Simulation summary

Formula, Space group, Case, Functional, Remark, Result
CaCu2S2 (11-20), P-3m1, thickness t = 7.7 Å, HSE06, -, average nearest-neighbour interatomic distance 2.396 Å; slab thickness d between the centres of the outermost atoms 5.996 Å; minimum interatomic distance 2.259 Å
Fe2PtNi (11-20), R-3m, thickness t = 5.2 Å, GGA-PBEsol, -, average nearest-neighbour interatomic distance 2.419 Å; slab thickness d between the centres of the outermost atoms 4.026 Å; minimum interatomic distance 2.347 Å
BaInSb (001), Pnma, thickness t = 9.9 Å, r²SCAN, -, average nearest-neighbour interatomic distance 3.138 Å; slab thickness d between the centres of the outermost atoms 8.985 Å; minimum interatomic distance 2.923 Å
Cs2TlVSe4, I-42m, "(100) surface, 12.7 Å film", HSE06, -, average nearest-neighbour interatomic distance 2.700 Å; slab thickness d between the centres of the outermost atoms 11.08 Å; minimum interatomic distance 2.256 Å
Pb3S2Br2, -, "(001) slab, ca. 8 Å thick, in the ordered crystal's own setting, outermost Br sites occupied by Cl", GGA-PBEsol, -, average nearest-neighbour interatomic distance 2.758 Å; thickness excluding van der Waals radii 5.090 Å; distance from a substituent to the closest unsubstituted atom of the slab 2.860 Å
MnSb2O6 (11-20), P-31m, thickness t = 7.8 Å, r²SCAN, -, average nearest-neighbour interatomic distance 1.967 Å; slab thickness d between the centres of the outermost atoms 7.077 Å; minimum interatomic distance 1.874 Å
SrTa2O6 (010), C2/m, thickness t = 5.8 Å, HSE06, -, average nearest-neighbour interatomic distance 1.916 Å; slab thickness d between the centres of the outermost atoms 4.743 Å; minimum interatomic distance 1.764 Å
Mg3YZn3 (0001), P63/m, thickness t = 11.4 Å, r²SCAN, -, average nearest-neighbour interatomic distance 2.751 Å; slab thickness d between the centres of the outermost atoms 9.562 Å; minimum interatomic distance 2.692 Å
Sb2AsSe2, C2/m, "sheet, 1 layer", HSE06+D3, -, average nearest-neighbour interatomic distance 2.530 Å; thickness excluding van der Waals radii 2.665 Å; a-axis length 3.990 Å; cell length b 24.01 Å
YHg3 (10-10), P63/mmc, thickness t = 11.3 Å, r²SCAN, -, average nearest-neighbour interatomic distance 3.032 Å; slab thickness d between the centres of the outermost atoms 9.521 Å; minimum interatomic distance 3.014 Å
Ti4CuZn, -, "(110) slab, around 10 angstroms thick, outermost copper swapped out for silver", GGA-PBEsol, -, average nearest-neighbour interatomic distance 2.699 Å; thickness excluding van der Waals radii 8.334 Å; distance from a substituent to the closest unsubstituted atom of the slab 2.734 Å
CaAu2GaAl (100), P4/nmm, thickness t = 8.6 Å, r²SCAN, -, average nearest-neighbour interatomic distance 2.674 Å; slab thickness d between the centres of the outermost atoms 7.442 Å; minimum interatomic distance 2.526 Å
Hf6Sn2Ge (10-10), P-62m, thickness t = 13.1 Å, r²SCAN, -, average nearest-neighbour interatomic distance 2.813 Å; slab thickness d between the centres of the outermost atoms 11.28 Å; minimum interatomic distance 2.684 Å
Li3AcBi2 (11-20), P-3m1, thickness t = 7.1 Å, HSE06, -, average nearest-neighbour interatomic distance 2.899 Å; slab thickness d between the centres of the outermost atoms 4.959 Å; minimum interatomic distance 2.765 Å
Ta2V2CN3 (11-20), P3m1, thickness t = 4.7 Å, r²SCAN, -, average nearest-neighbour interatomic distance 1.932 Å; slab thickness d between the centres of the outermost atoms 3.331 Å; minimum interatomic distance 1.839 Å
PtPd8As2 (110), C2/m, thickness t = 7.7 Å, r²SCAN, -, average nearest-neighbour interatomic distance 2.474 Å; slab thickness d between the centres of the outermost atoms 7.266 Å; minimum interatomic distance 2.423 Å
Ti2PtNi2, P4/mbm, "(100) surface, 13.4 Å film", r²SCAN, -, average nearest-neighbour interatomic distance 2.449 Å; slab thickness d between the centres of the outermost atoms 12.01 Å; minimum interatomic distance 2.359 Å
Ru3GaAl2 (010), Cmmm, thickness t = 6.3 Å, r²SCAN, -, average nearest-neighbour interatomic distance 2.569 Å; slab thickness d between the centres of the outermost atoms 4.195 Å; minimum interatomic distance 2.562 Å
NiAuSn6 (11-20), R-3, thickness t = 12.7 Å, r²SCAN, -, average nearest-neighbour interatomic distance 2.621 Å; slab thickness d between the centres of the outermost atoms 11.78 Å; minimum interatomic distance 2.489 Å
MgBi2O4 (010), C2/m, thickness t = 5.0 Å, HSE06, -, average nearest-neighbour interatomic distance 1.992 Å; slab thickness d between the centres of the outermost atoms 3.328 Å; minimum interatomic distance 1.881 Å
CsO3 (100), P21/c, thickness t = 11.6 Å, GGA-PBEsol, -, average nearest-neighbour interatomic distance 1.766 Å; slab thickness d between the centres of the outermost atoms 8.978 Å; minimum interatomic distance 1.335 Å
HgSnSe (11-20), P3m1, thickness t = 4.1 Å, HSE06, -, average nearest-neighbour interatomic distance 2.698 Å; slab thickness d between the centres of the outermost atoms 2.192 Å; minimum interatomic distance 2.670 Å
BaSbSe2F, P21/c, "sheet, 2 layers", r2SCAN+D3(BJ), -, average nearest-neighbour interatomic distance 2.595 Å; thickness excluding van der Waals radii 25.20 Å; average interlayer spacing 14.32 Å
ErCu2Si2 (100), I4/mmm, thickness t = 3.9 Å, GGA-PBEsol, -, average nearest-neighbour interatomic distance 2.436 Å; slab thickness d between the centres of the outermost atoms 2.225 Å; minimum interatomic distance 2.325 Å
Sr2ZnPAs (110), Cmc21, thickness t = 16.3 Å, HSE06, -, average nearest-neighbour interatomic distance 2.660 Å; slab thickness d between the centres of the outermost atoms 16.26 Å; minimum interatomic distance 2.354 Å
NaO2Br, P21/c, "(010) surface, 17.0 Å film", HSE06, -, average nearest-neighbour interatomic distance 1.882 Å; slab thickness d between the centres of the outermost atoms 15.29 Å; minimum interatomic distance 1.713 Å
Pd4AuSn, C2/m, "(110) surface, 14.2 Å film", r²SCAN, -, average nearest-neighbour interatomic distance 2.739 Å; slab thickness d between the centres of the outermost atoms 12.83 Å; minimum interatomic distance 2.646 Å
Fe6Co5Ni, -, "(10-10) film, about 10 Å thick ({211} on the underlying cubic axes), with Pt for the outermost Fe", GGA-PBEsol, -, average nearest-neighbour interatomic distance 2.363 Å; thickness excluding van der Waals radii 9.295 Å; distance from a substituent to the closest unsubstituted atom of the slab 2.427 Å
In2AlSb3 (010), Imm2, thickness t = 6.8 Å, r²SCAN, -, average nearest-neighbour interatomic distance 2.753 Å; slab thickness d between the centres of the outermost atoms 4.918 Å; minimum interatomic distance 2.719 Å
MgPd2As (001), Cmcm, thickness t = 10.8 Å, r²SCAN, -, average nearest-neighbour interatomic distance 2.544 Å; slab thickness d between the centres of the outermost atoms 9.751 Å; minimum interatomic distance 2.445 Å
MgCu2Zn4, R-3m, "(10-11) surface, 10.8 Å film", r²SCAN, "doubtful: the cells may differ in a second way, such as a distortion that only some of them made, so their differences needn't come from the stated change", average nearest-neighbour interatomic distance 2.518 Å; slab thickness d between the centres of the outermost atoms 9.707 Å; minimum interatomic distance 2.465 Å
Ti2TaFe (110), P4/mmm, thickness t = 10.5 Å, r²SCAN, -, average nearest-neighbour interatomic distance 2.549 Å; slab thickness d between the centres of the outermost atoms 8.440 Å; minimum interatomic distance 2.378 Å